Simulation summary

a Ga vacancy near the interface of Al2O3 on As-terminated In0.5Ga0.5As(001), 5.4 Å into the In0.5Ga0.5As from interface 1, the upper As-terminated (001) face of In0.5Ga0.5As against Al2O3 by r2SCAN (remark: one site in one model; one charge is only metastable; the defect moves or rebonds away from this site; the same calculation in HSE06 missed its lab check) → ε(+3/+2) − E_VBM, In0.5Ga0.5As -0.12 eV, ε(+3/+1) − E_VBM, In0.5Ga0.5As -0.31 eV, ε(+2/+1) − E_VBM, In0.5Ga0.5As -0.50 eV, ε(+1/0) − E_VBM, In0.5Ga0.5As 0.57 eV, ε(+1/-3) − E_VBM, In0.5Ga0.5As 0.34 eV